Computed values

Nb<sub>6</sub>CoRh (Pm-3) ((1,1) superlattice) was studied in r2SCAN+rVV10, where its density of states within about 0.4 eV of the Fermi energy equals 0.869 states/eV per atom.
VPdIr<sub>2</sub>Pt<sub>2</sub> (C2/m) ((1,1) superlattice) was studied in DFT-PBEsol, where its density of states within about 0.4 eV of the Fermi energy equals 1.184 states/eV per atom.